Relaxed structures from a DFT study of interstitial O at the P core of the 30° Shockley partial in InP (F-43m)

They can include metastable forms and reference structures, such as a clean host or a free molecule. Learned potentials proposed many of the starting structures, and made any amorphous part.

The defect in the dipole's cell (In288OP288), relaxed in r2SCAN:
577
Lattice="22.3452 -20.4671 0.9988 21.172 20.4671 -0.9253 0 0 16.707" pbc="T T T"
P 13.005 9.792 -0.412
In 27.548 7.219 -0.256
P 27.513 9.776 -0.256
In 15.435 10.633 -0.278
In 29.907 10.644 -0.339
P 15.468 13.193 -0.252
P 17.892 6.386 -0.23
P 25.142 6.374 -0.196
In 20.312 7.225 -0.193
P 20.284 9.781 -0.209
In 22.698 10.628 -0.203
P 22.701 13.185 -0.163
In 17.892 14.042 -0.173
In 25.107 14.037 -0.197
In 25.218 3.819 -0.135
P 17.967 16.599 -0.079
P 25.135 16.593 -0.114
In 20.39 17.468 -0.057
In 22.94 0.414 0.027
In 15.851 0.439 0.057
P 18.296 -3.835 0.221
In 20.702 -2.985 0.179
In 27.997 -2.976 0.234
P 13.514 -0.477 0.187
In 13.547 -3.035 0.307
P 32.977 -3.74 0.366
In 11.177 -6.566 0.495
In 32.95 -6.319 0.479
P 11.225 -4.049 0.509
P 8.737 -7.281 0.625
O 11.296 2.686 0.614
In 6.351 -3.001 0.744
In 35.418 -2.927 0.847
P 6.405 -0.436 0.88
In 4.067 0.468 0.992
P 42.966 -0.441 1.097
In 40.57 0.422 1.165
P 4.397 3.006 1.231
P 35.62 -0.396 1.278
In 6.841 3.848 1.286
P 6.907 6.4 1.399
In 35.924 3.884 1.517
P 35.967 6.435 1.559
In 9.34 7.212 1.611
P 10.007 -0.623 1.676
P 33.519 3.126 1.688
In 31.145 7.286 1.703
P 31.129 9.832 1.733
In 11.796 10.674 1.66
P 14.248 6.37 1.756
P 28.761 6.386 1.827
In 16.668 7.229 1.848
P 16.655 9.787 1.821
In 26.311 10.626 1.839
In 14.379 3.809 1.894
In 28.826 3.826 1.887
P 21.523 6.375 1.902
In 23.935 7.222 1.892
P 23.903 9.779 1.882
In 19.076 10.633 1.879
P 19.094 13.19 1.918
P 26.306 13.183 1.877
In 21.508 14.044 1.935
P 31.264 -0.453 1.977
P 12.051 2.735 2.008
P 19.181 2.974 1.953
P 26.427 2.97 1.956
In 21.594 3.82 1.968
P 21.57 16.602 2.028
In 23.98 17.469 2.001
P 24.176 -0.441 2.112
In 19.349 0.425 2.144
In 26.576 0.416 2.071
In 21.931 -16.62 2.244
P 16.951 -0.433 2.204
P 19.527 -17.485 2.296
P 22.003 -14.062 2.33
In 24.417 -13.209 2.33
In 21.994 -6.392 2.341
P 21.929 -3.838 2.27
In 17.102 -2.987 2.316
In 24.342 -2.991 2.272
In 12.343 0.245 2.325
In 33.509 0.659 2.331
In 17.198 -13.196 2.397
P 24.443 -10.65 2.366
P 17.201 -10.643 2.429
In 19.608 -9.796 2.376
In 26.862 -9.803 2.406
P 19.583 -7.24 2.365
P 26.855 -7.244 2.381
P 14.71 -3.858 2.423
P 29.232 -3.835 2.355
In 31.653 -2.95 2.391
In 14.755 -6.413 2.456
In 29.277 -6.39 2.454
In 9.964 -3.097 2.493
P 31.725 -10.681 2.551
In 12.374 -9.823 2.571
P 12.357 -7.273 2.618
P 34.163 -7.218 2.595
In 7.534 -6.436 2.722
In 36.599 -6.399 2.825
P 7.562 -3.884 2.782
In 7.844 0.431 2.81
P 36.659 -3.841 2.917
In 39.106 -3.01 3.016
P 2.979 -0.438 3.098
P 39.371 -0.461 3.234
In 0.588 0.434 3.157
In 36.98 0.372 3.348
P 8.13 2.941 3.345
P 37.095 2.956 3.57
P 10.579 6.311 3.713
In 34.772 7.265 3.665
In 10.574 3.727 3.806
In 32.378 3.985 3.804
P 32.342 6.513 3.795
In 13.002 7.206 3.823
P 13.006 9.782 3.766
In 29.923 10.654 3.834
P 17.89 6.372 3.949
In 27.555 7.235 3.916
P 27.522 9.791 3.919
In 15.431 10.635 3.899
P 15.456 13.198 3.926
P 15.576 2.951 4.019
P 30.034 2.967 3.962
In 17.987 3.815 4.048
In 25.218 3.823 4.036
P 25.15 6.379 3.978
In 20.309 7.223 3.986
P 20.288 9.781 3.968
In 22.702 10.633 3.974
P 22.717 13.193 4.012
In 17.881 14.04 4.008
In 25.127 14.052 3.979
In 30.123 0.388 4.105
P 22.816 2.971 4.064
P 17.945 16.597 4.111
P 25.195 16.615 4.061
In 20.365 17.462 4.124
P 20.585 -0.439 4.218
P 27.732 -0.449 4.197
In 22.978 0.419 4.192
P 23.126 -17.474 4.329
In 25.543 -16.611 4.329
In 15.704 0.404 4.283
In 18.313 -16.631 4.392
P 25.623 -14.053 4.422
In 20.792 -13.21 4.424
P 23.206 -7.242 4.437
P 18.32 -3.845 4.396
P 25.563 -3.844 4.379
In 20.721 -2.99 4.355
In 27.983 -2.991 4.417
P 18.386 -14.068 4.472
In 28.045 -13.202 4.487
P 20.81 -10.65 4.463
P 28.088 -10.641 4.506
In 16.001 -9.806 4.53
In 23.223 -9.799 4.451
P 15.975 -7.255 4.53
In 18.377 -6.4 4.458
In 25.625 -6.399 4.458
P 32.991 -3.728 4.539
In 13.504 -3.073 4.534
P 13.306 -0.541 4.517
P 13.6 -10.659 4.626
In 30.516 -9.788 4.618
P 30.532 -7.217 4.561
In 11.113 -6.371 4.682
In 32.953 -6.311 4.654
P 11.061 -3.781 4.703
P 8.73 -7.261 4.801
In 6.439 -2.997 4.911
In 35.458 -2.971 5.018
P 6.746 -0.436 4.998
In 4.298 0.428 5.131
In 33.595 0.652 5.129
P 42.883 -0.445 5.285
In 40.493 0.426 5.368
P 4.442 2.984 5.396
In 6.878 3.823 5.435
P 35.841 -0.473 5.482
P 6.929 6.385 5.565
In 35.949 3.892 5.675
P 35.975 6.441 5.741
In 9.359 7.218 5.768
In 11.795 10.676 5.831
P 11.868 2.866 5.942
P 33.562 3.103 5.861
P 14.231 6.355 5.938
In 31.138 7.295 5.902
P 31.126 9.838 5.915
In 28.814 3.831 6.029
P 28.755 6.391 6
In 16.659 7.214 6.023
P 16.649 9.775 5.993
In 26.311 10.621 6.016
P 19.215 2.971 6.146
P 26.418 2.972 6.13
In 14.293 3.791 6.054
P 21.529 6.377 6.078
In 23.94 7.222 6.066
P 23.903 9.778 6.059
In 19.071 10.625 6.053
P 19.095 13.184 6.089
P 26.3 13.176 6.06
In 21.51 14.043 6.105
P 31.471 -0.38 6.179
In 21.62 3.823 6.152
P 21.576 16.601 6.191
In 23.985 17.477 6.156
P 16.998 -0.451 6.327
P 24.149 -0.444 6.306
In 19.385 0.421 6.291
In 26.539 0.418 6.272
In 21.915 -16.616 6.42
P 19.508 -17.483 6.471
P 21.995 -14.058 6.506
In 24.407 -13.196 6.507
P 24.442 -10.639 6.541
In 21.991 -6.394 6.523
P 21.926 -3.839 6.457
P 29.259 -3.81 6.527
In 17.116 -3.003 6.481
In 24.338 -2.993 6.454
In 17.204 -13.192 6.573
P 17.201 -10.639 6.617
In 19.608 -9.794 6.558
In 26.864 -9.791 6.585
P 19.58 -7.239 6.552
P 26.864 -7.231 6.556
In 14.769 -6.444 6.633
In 29.288 -6.372 6.628
P 14.735 -3.898 6.59
In 31.682 -2.904 6.566
In 12.118 0.39 6.629
P 31.726 -10.677 6.723
In 12.374 -9.831 6.709
P 12.361 -7.283 6.71
P 34.161 -7.217 6.771
In 7.529 -6.451 6.91
In 9.937 -3.107 6.933
In 36.596 -6.402 7.014
P 7.534 -3.903 7.002
P 36.647 -3.846 7.125
In 39.086 -2.996 7.204
P 3.006 -0.427 7.182
In 7.691 0.448 7.231
In 0.609 0.435 7.271
P 39.311 -0.444 7.457
P 8.09 2.972 7.55
In 36.919 0.45 7.603
P 9.937 -0.632 7.767
P 37.094 3.005 7.759
In 34.76 7.277 7.842
In 10.563 3.747 7.92
P 10.572 6.327 7.885
P 13.005 9.79 7.94
In 32.365 3.903 7.952
P 32.351 6.457 7.962
In 12.995 7.217 7.999
In 29.909 10.642 8.015
P 29.998 3.002 8.128
P 17.896 6.386 8.124
In 27.55 7.219 8.098
P 20.285 9.782 8.145
P 27.513 9.776 8.098
In 15.434 10.63 8.074
P 15.467 13.191 8.101
In 30.178 0.455 8.209
P 15.571 2.969 8.159
In 17.981 3.834 8.206
In 25.226 3.82 8.221
P 25.144 6.375 8.158
In 20.315 7.226 8.161
In 22.698 10.628 8.151
P 22.7 13.185 8.19
In 17.891 14.041 8.18
In 25.106 14.035 8.156
P 25.133 16.591 8.238
P 27.784 -0.431 8.343
P 22.822 2.967 8.252
P 17.966 16.598 8.274
In 20.388 17.467 8.295
P 20.548 -0.436 8.415
In 15.87 0.435 8.419
In 22.95 0.414 8.386
P 23.131 -17.475 8.491
In 25.551 -16.611 8.479
In 20.709 -2.988 8.538
In 18.322 -16.621 8.576
P 25.625 -14.054 8.584
In 20.794 -13.205 8.603
In 28.052 -13.214 8.646
P 20.816 -10.647 8.64
In 23.227 -9.795 8.629
P 23.214 -7.238 8.613
In 18.367 -6.396 8.643
In 25.631 -6.389 8.632
P 18.304 -3.84 8.587
P 25.577 -3.834 8.553
In 27.997 -2.974 8.585
P 13.535 -0.488 8.556
P 18.389 -14.061 8.651
P 28.087 -10.649 8.677
In 15.987 -9.807 8.716
P 15.963 -7.253 8.729
P 30.527 -7.219 8.736
P 32.976 -3.738 8.718
In 13.557 -3.044 8.681
P 13.574 -10.633 8.806
In 30.512 -9.79 8.789
In 11.18 -6.571 8.849
In 32.949 -6.317 8.83
P 11.231 -4.054 8.868
P 8.739 -7.283 8.979
In 6.349 -3.006 9.094
In 35.418 -2.927 9.2
P 6.394 -0.441 9.222
In 4.059 0.47 9.339
P 42.962 -0.442 9.447
In 40.567 0.421 9.517
P 35.621 -0.396 9.632
P 4.396 3.007 9.577
In 6.845 3.841 9.62
P 6.913 6.398 9.749
In 35.924 3.883 9.871
P 35.967 6.435 9.913
In 9.35 7.222 9.94
P 9.98 -0.637 10.009
P 11.9 2.908 10.019
P 33.519 3.126 10.042
In 11.793 10.68 10.007
P 14.242 6.383 10.107
In 31.146 7.287 10.058
P 31.13 9.834 10.088
In 14.303 3.826 10.201
In 28.829 3.827 10.242
P 28.762 6.388 10.181
In 16.668 7.227 10.201
In 23.937 7.224 10.246
P 16.654 9.785 10.173
P 23.904 9.78 10.236
In 19.074 10.632 10.232
In 26.312 10.627 10.193
P 26.306 13.183 10.23
P 31.265 -0.451 10.33
P 19.19 2.974 10.316
P 26.431 2.971 10.314
In 21.602 3.822 10.327
P 21.526 6.377 10.256
P 19.093 13.189 10.271
In 21.507 14.043 10.288
In 26.58 0.417 10.428
P 21.567 16.601 10.38
In 23.977 17.467 10.351
P 24.181 -0.441 10.472
In 19.352 0.425 10.504
P 19.52 -17.486 10.645
In 21.921 -16.618 10.588
P 21.934 -3.839 10.628
In 24.346 -2.991 10.628
P 16.952 -0.428 10.571
In 12.249 0.408 10.553
P 21.999 -14.061 10.681
In 24.412 -13.205 10.678
P 24.44 -10.647 10.717
In 19.61 -9.797 10.733
P 19.588 -7.242 10.724
P 26.854 -7.239 10.732
In 21.997 -6.393 10.697
P 29.232 -3.83 10.706
In 17.105 -2.982 10.675
In 31.654 -2.948 10.743
In 33.51 0.659 10.685
In 17.199 -13.199 10.752
P 17.204 -10.647 10.789
In 26.859 -9.797 10.754
In 14.752 -6.403 10.822
In 29.275 -6.384 10.803
P 14.71 -3.845 10.8
In 9.964 -3.103 10.849
P 31.722 -10.671 10.896
In 12.375 -9.82 10.927
P 34.163 -7.214 10.947
P 12.357 -7.269 10.976
In 7.534 -6.436 11.075
P 7.56 -3.885 11.133
In 36.599 -6.398 11.177
In 7.82 0.432 11.152
P 36.66 -3.839 11.27
In 39.107 -3.01 11.369
P 2.974 -0.44 11.446
In 0.584 0.433 11.508
P 39.372 -0.461 11.588
In 36.981 0.372 11.702
P 8.109 2.941 11.691
P 37.095 2.956 11.924
In 10.569 3.743 11.989
P 10.572 6.327 12.048
In 34.773 7.267 12.02
P 32.344 6.514 12.149
P 13.004 9.793 12.115
In 32.38 3.986 12.159
In 12.992 7.221 12.169
In 29.926 10.661 12.188
P 15.526 2.971 12.327
P 30.037 2.969 12.318
P 17.888 6.374 12.301
P 25.152 6.381 12.332
In 20.308 7.222 12.339
In 27.556 7.238 12.271
P 20.287 9.78 12.322
P 27.525 9.795 12.273
In 15.431 10.638 12.251
In 22.701 10.633 12.328
P 15.456 13.201 12.279
In 25.125 14.052 12.333
P 22.818 2.971 12.422
In 17.953 3.816 12.383
In 25.22 3.824 12.393
P 22.716 13.193 12.366
In 17.882 14.041 12.362
P 25.191 16.614 12.413
In 22.978 0.419 12.549
In 30.126 0.389 12.46
P 17.946 16.598 12.464
In 20.366 17.463 12.478
P 20.585 -0.439 12.576
P 27.735 -0.448 12.553
In 15.649 0.425 12.616
P 23.108 -17.475 12.673
In 18.313 -16.633 12.746
In 25.518 -16.605 12.659
P 25.566 -3.844 12.735
In 20.723 -2.99 12.711
P 18.387 -14.07 12.827
P 25.619 -14.049 12.769
In 20.793 -13.211 12.778
In 28.04 -13.192 12.824
P 20.813 -10.652 12.818
In 23.225 -9.8 12.806
P 23.209 -7.243 12.792
In 18.379 -6.396 12.814
In 25.627 -6.398 12.813
P 18.322 -3.842 12.753
In 27.985 -2.99 12.772
P 13.205 -0.405 12.8
P 28.084 -10.632 12.853
In 16.002 -9.803 12.886
P 15.978 -7.251 12.888
P 30.53 -7.206 12.91
P 32.992 -3.725 12.893
In 13.474 -2.958 12.86
P 13.602 -10.657 12.981
In 30.509 -9.774 12.957
In 11.116 -6.353 13.037
In 32.954 -6.307 13.006
P 11.061 -3.761 13.06
P 8.734 -7.253 13.155
In 6.435 -3 13.262
P 6.739 -0.44 13.347
In 35.459 -2.969 13.371
In 4.291 0.425 13.48
In 33.597 0.652 13.483
P 42.885 -0.445 13.641
In 40.494 0.425 13.722
P 4.39 2.984 13.727
In 6.801 3.837 13.739
P 35.843 -0.472 13.836
P 6.918 6.396 13.903
In 35.952 3.893 14.03
P 11.825 2.907 14.125
P 35.977 6.442 14.095
In 9.341 7.257 14.088
P 33.565 3.103 14.216
In 11.797 10.682 14.184
P 14.229 6.371 14.281
In 31.139 7.298 14.255
P 16.649 9.779 14.346
P 31.127 9.842 14.268
In 14.254 3.811 14.372
In 28.815 3.832 14.384
P 21.526 6.376 14.431
P 28.756 6.392 14.353
In 16.661 7.219 14.375
In 23.938 7.221 14.42
P 23.903 9.778 14.412
In 19.072 10.627 14.407
In 26.311 10.623 14.37
P 19.096 13.185 14.443
P 26.301 13.178 14.413
P 31.473 -0.38 14.535
P 19.191 2.974 14.483
P 26.419 2.971 14.485
In 21.602 3.821 14.5
In 21.511 14.044 14.459
P 21.577 16.602 14.545
In 23.986 17.478 14.511
In 19.36 0.424 14.634
In 26.54 0.418 14.627
P 16.965 -0.436 14.658
P 24.15 -0.445 14.661
P 19.508 -17.484 14.826
In 21.915 -16.617 14.775
P 21.927 -3.84 14.812
In 17.102 -2.988 14.826
In 24.339 -2.994 14.809
P 21.997 -14.059 14.861
In 17.206 -13.193 14.928
In 24.408 -13.198 14.858
P 24.445 -10.64 14.896
In 19.611 -9.795 14.912
In 26.865 -9.79 14.938
P 19.583 -7.239 14.905
P 26.866 -7.231 14.911
In 21.994 -6.394 14.878
P 14.711 -3.858 14.906
P 29.261 -3.81 14.882
In 31.684 -2.904 14.921
P 17.204 -10.64 14.969
In 14.758 -6.412 14.971
In 29.29 -6.372 14.984
In 12.063 0.487 15.016
P 31.72 -10.649 15.064
In 12.374 -9.824 15.061
P 12.36 -7.275 15.062
P 34.162 -7.213 15.124
In 7.529 -6.445 15.264
In 9.931 -3.085 15.287
In 36.597 -6.4 15.367
P 7.532 -3.896 15.356
P 36.648 -3.844 15.479
P 3.011 -0.426 15.54
In 39.088 -2.995 15.559
In 0.613 0.434 15.627
In 7.686 0.439 15.58
P 39.314 -0.443 15.813
P 7.962 2.982 15.848
In 10.346 3.896 15.895
In 36.922 0.451 15.958
P 9.937 -0.617 16.14
P 37.098 3.006 16.114
P 10.556 6.401 16.22
In 34.76 7.279 16.195
In 32.365 3.903 16.305
P 32.351 6.457 16.315
In 13.012 7.22 16.351
P 15.541 2.974 16.488
P 29.999 3.001 16.482
In 17.958 3.833 16.548
In 30.178 0.454 16.563
P 22.812 2.967 16.599
P 27.785 -0.433 16.698
P 23.13 -17.476 16.847
In 25.548 -16.611 16.839
P 20.536 -0.434 16.757
In 18.327 -16.622 16.934
P 25.626 -14.055 16.939
P 25.578 -3.836 16.908
P 18.392 -14.062 17.006
In 20.797 -13.207 16.959
In 28.051 -13.213 16.994
P 20.818 -10.648 16.994
P 28.088 -10.65 17.032
In 23.23 -9.797 16.985
P 23.216 -7.24 16.968
In 18.364 -6.392 16.99
In 25.633 -6.392 16.989
In 15.985 -9.8 17.061
In 30.513 -9.794 17.148
P 15.957 -7.244 17.062
P 30.528 -7.222 17.093
P 13.574 -10.631 17.157
